SiOCH model surface of methylated a-SiO2 (2.8 Si-CH3/nm², 1.4 OH/nm²), aniline adsorbed, 1.45 nm² cell | transition-state theory on ωB97M-V//r2SCAN+rVV10 (remark: not checked against measurements; one patch of a glass that a learned potential made; the slab may have a lower form) | Arrhenius activation energy of molecular desorption at 250 °C: 0.87 eV | log10 of the rate coefficient for molecular desorption in s⁻¹ at 150 °C: 7.2 | log10 of the rate coefficient for molecular desorption in s⁻¹ at 250 °C: 9.2 | log10 of the rate coefficient for molecular desorption in s⁻¹ at 350 °C: 10.5 | log10 of the rate coefficient for molecular desorption in s⁻¹ at 450 °C: 11.5